Calculated properties

formula, space group, system, functional, result
rocksalt ThSb, -, -, r²SCAN+rVV10, mass per unit volume 9.18 g/cm3; decomposition energy (negative if stable) -46 meV atom⁻¹; E_coh per atom 5.66 eV atom⁻¹; total density of states (TDOS) at E_F 0.73 per eV per atom
LaZnPO, P4/nmm, (102) surface, r2SCAN, E_surf 0.7 J/m2